r2SCAN predicts that orthorhombic SrLu2S4 [#62] has a computed Eg (direct) of 2.14 eV.

r2SCAN+rVV10 predicts that cubic Cs2NaPCl6 [#225] has an atomic volume of 27 Å³/atom.

HSE06 gives orthorhombic Ba2ZnSnS5 [#36] a computed Eg (direct) of 1.48 eV, a computed fundamental gap including spin–orbit effects of 1.47 eV and a computed lowest direct bandgap including spin-orbit interaction of 1.47 eV.

r2SCAN predicts that orthorhombic BaNiSn [#62] has an electric field gradient (EFG) Vzz at barium nuclei of -6.99 ×10²¹ V/m², a quadrupole asymmetry parameter for barium of 0.10, a size of the Ba NMR quadrupolar coupling CQ of 39.9 MHz, a highest NQR transition frequency for Ba of 20.0 MHz, an electric field gradient (EFG) Vzz at nickel nuclei of -2.75 ×10²¹ V/m² and a quadrupole asymmetry parameter for nickel of 0.90.

r2SCAN+rVV10 gives orthorhombic Y4CuTe3 [#65] a K0 of 63 GPa.

r2SCAN predicts that ScTi3Sn2C2 [P3m1] has an interband ε2 at 3 eV of 14 and an interband ε2 at 5 eV of 12.

r2SCAN gives monoclinic Sc3Zn4Ge4 [#12] a spectral reflectance R(λ) at 450 nm of 55 %, a spectral reflectance R(λ) at 550 nm of 54 %, a spectral reflectance R(λ) at 633 nm of 52 % and a spectral reflectance R(λ) at 650 nm of 53 %.

HSE06 predicts that monoclinic C19H13BrO2 [#4] has a computed Eg (direct) of 3.58 eV and a computed fundamental gap including spin–orbit effects of 3.58 eV.

r2SCAN predicts that CuMgO2 [P21/m] has a shear modulus of elasticity of 76.9 GPa, a modulus of elasticity of 190 GPa, a Poisson ratio of 0.24, a mass per unit volume of 5.03 g cm⁻³, a bulk modulus of 86.0 GPa and a universal anisotropy index A^U of 2.7.

r2SCAN+rVV10 shifted to the HSE06 gap gives K4Y3USe8 [R-3m] a computed onset–gap separation (E_onset − E_gap) of 0.00 eV, a photon energy at which the direct absorption coefficient reaches 10 μm⁻¹ of 2.32 eV, a direct absorption coefficient at 589 nm of 3.7 per μm and a η_max of an ideal 0.5 μm thick solar cell (direct transitions only) of 32.0 %.

r2SCAN gives monoclinic Ca2BiAlO6 [#14] an average Bader volume of Ca of 11.3 Å^3, an average Bader volume of Bi of 12.0 Å^3, an average Bader volume of Al of 3.3 Å^3 and an average Bader volume of O of 13.2 Å^3.

r2SCAN+U+rVV10 shifted to the HSE06 gap gives Sr2NiBr6 [P21/c] an index of refraction at 5° to the a-axis for a wavelength of 589 nm of 1.95, a principal refractive index at 589 nm (axis nearly normal to the ab plane) of 1.96 and a n (E ∥ b, λ = 589 nm) of 1.96.

r2SCAN+rVV10 predicts that orthorhombic Sr3RhP2 [#62] has a Fermi-level density of states of 0.37 per eV per atom.

r2SCAN predicts that Lu3Y5O12 [P1] has an elastic stiffness C24 of -0.1 GPa, an elastic stiffness C25 of -0.2 GPa, an elastic stiffness C26 of -8.3 GPa, an elastic stiffness C34 of -0.6 GPa, an elastic stiffness C35 of -0.6 GPa and an elastic stiffness C36 of 9.6 GPa.

r2SCAN+U gives monoclinic Rb8Fe2O7 [#14] a bulk/shear modulus ratio of 2.22, a P-wave velocity VP of 3.78 km/s, a shear-wave speed cs of 2.01 km/s, a mean sound speed of 2.24 km/s, a characteristic Debye temperature Θ of 240 K and a κ_min of 0.56 W/m·K.

r2SCAN predicts that tetragonal Ba3SrAm2Ir2O12 [#81] has a Fermi-level density of states of 0.28 per eV per atom.

r2SCAN predicts that orthorhombic Ti5Pt6Zn [#71] has an average Bader charge of Ti of 1.44 e, an average Bader charge of Pt of -1.26 e and an average Bader charge of Zn of 0.38 e.

r2SCAN predicts that monoclinic NaSr2IrO6 [#14] has a magnetization M of 0.0 μB/atom.

r2SCAN gives BaNi2P2 [I4/mmm] a size of the Ni NMR quadrupolar coupling CQ of 4.56 MHz, a highest NQR transition frequency for Ni of 2.28 MHz, an electric field gradient (EFG) Vzz at phosphorus nuclei of 0.93 ×10²¹ V/m² and a quadrupole asymmetry parameter for phosphorus of 0.00.

r2SCAN shifted to the HSE06 gap predicts that rhombohedral NpAm6O12 [#148] has a long-wavelength refractive index of 2.96, an electronic contribution to the dielectric constant of 8.73, a refractive index at a wavelength of 589 nm of 2.77, a long-wavelength refractive-index anisotropy of 0.031, a birefringence at 589 nm of 0.172 and a photon energy at which the direct absorption coefficient reaches 1 μm⁻¹ of 1.38 eV.

r2SCAN predicts that Ca2Cu2Al3 [C2/m] has a spectral reflectance R(λ) at 450 nm of 57 %, a spectral reflectance R(λ) at 550 nm of 56 %, a spectral reflectance R(λ) at 633 nm of 60 % and a spectral reflectance R(λ) at 650 nm of 60 %.

r2SCAN predicts that tetragonal Pd7SnSb2As2 [#139] has a ρλ along the worst axis of 200 ×10⁻¹⁶ Ω m².

r2SCAN+U gives cubic Ca6MnO8 [#225] a CBM effective mass of 1.50 m_e.

r2SCAN gives tetragonal YTi2Pt2 [#139] an electric field gradient (EFG) Vzz at yttrium nuclei of 3.97 ×10²¹ V/m², a quadrupole asymmetry parameter for yttrium of 0.00, an electric field gradient (EFG) Vzz at titanium nuclei of 1.69 ×10²¹ V/m², a quadrupole asymmetry parameter for titanium of 0.00, a size of the Ti NMR quadrupolar coupling CQ of 10.1 MHz and a highest NQR transition frequency for Ti of 2.17 MHz.